{"compound": "Cd2SSe", "space_group": "R-3m", "method": "DFT-r2SCAN", "formation energy per atom [eV per atom]": -0.67}
{"compound": "Al₆O", "space_group": "R3̄m", "method": "DFT-PBEsol", "formation energy per atom [eV per atom]": -0.41}
{"compound": "CoGeRuSi", "space_group": "Pm", "method": "DFT-PBE", "formation energy per atom [eV per atom]": -0.34}
{"compound": "S₃Se₂Zn₅", "space_group": "I4̄m2", "method": "AM05", "formation energy per atom [eV per atom]": -0.71}
{"compound": "GeO₈Si₃", "space_group": "P321", "method": "MACE-MPA-0 (machine-learned potential)", "formation energy per atom [eV per atom]": -2.67}
{"compound": "C₄TaTi₅", "space_group": "P3m1", "method": "PET-OMat-S (machine-learned potential)", "formation energy per atom [eV per atom]": -0.69}
{"compound": "Bi₂SnTe₄", "system": "freestanding sheet", "method": "PET-OMAD-S (machine-learned potential)", "formation energy per atom [eV per atom]": -0.23}
{"compound": "BrGaSb", "space_group": "P3̄m1", "method": "DFT (LDA)", "remark": "doubtful: it includes the strain energy of another functional's geometry", "formation energy per atom [eV per atom]": -0.22}
{"compound": "MgGeN2", "space_group": "R3m", "method": "PBE+D3(BJ)", "remark": "doubtful: it includes the strain energy of another functional's geometry", "formation energy per atom [eV per atom]": -0.44}
{"compound": "Pd4SiGe3", "space_group": "Pm", "method": "PET-OMat-S (machine-learned potential)", "formation energy per atom [eV per atom]": -0.46}
{"compound": "LaMg₂O₆Ta", "space_group": "C2/m", "method": "DFT-PBE", "formation energy per atom [eV per atom]": -2.82}
{"compound": "AgBr₃Cl₃Cs₂In", "space_group": "Cmcm", "method": "DFT-PBEsol", "formation energy per atom [eV per atom]": -1.35}
{"compound": "GePd₄Si", "space_group": "P6̄m2", "method": "RPBE", "remark": "doubtful: it includes the strain energy of another functional's geometry", "formation energy per atom [eV per atom]": -0.41}
{"compound": "C₄HfSi₃", "space_group": "P3m1", "method": "TPSS", "remark": "doubtful: it includes the strain energy of another functional's geometry", "formation energy per atom [eV per atom]": -0.20}
{"compound": "GeP2Te4", "space_group": "I-4m2", "method": "PET-OMat-S (machine-learned potential)", "formation energy per atom [eV per atom]": 0.17}
{"compound": "Sc3SiVO9", "space_group": "P63", "method": "PBE+U", "formation energy per atom [eV per atom]": -3.31}
{"compound": "In₂SeTe", "space_group": "R3m", "method": "revPBE+D3(BJ)", "formation energy per atom [eV per atom]": -0.33}
{"compound": "SnSi4Ge5", "space_group": "I-4", "method": "PET-OMAD-S (machine-learned potential)", "formation energy per atom [eV per atom]": 0.03}
{"compound": "CrFe₃Na₄O₈", "space_group": "P1̄", "method": "PBE+U", "formation energy per atom [eV per atom]": -1.93}
{"compound": "Cd₄SeTe₃", "space_group": "Cc", "method": "DFT-PBEsol", "formation energy per atom [eV per atom]": -0.41}
{"compound": "As₂Ga₄NSb", "space_group": "Pmm2", "method": "PET-OMat-S (machine-learned potential)", "formation energy per atom [eV per atom]": -0.15}
{"compound": "SnWS3Se", "space_group": "P3m1", "method": "r2SCAN+D3(BJ)", "formation energy per atom [eV per atom]": -0.45}
{"compound": "LiNbS3", "space_group": "R3c", "method": "MACE-MPA-0+D3(BJ) (machine-learned potential)", "formation energy per atom [eV per atom]": -1.00}
{"compound": "HfS₈Sn₃", "space_group": "P4̄m2", "method": "DFT-PBE", "formation energy per atom [eV per atom]": -0.46}